[PBEsol at r2SCAN's lattice] β-Ga2O3 in C2/m, Be on Ga's site next to interstitial Li, charge 0, at a 4-fold site of Ga, Cs symmetry: mean distance from Be to 3 O neighbours (for the defect's Be) = 1.572 Å, bond length Li-O (the shortest at the defect) = 1.780 Å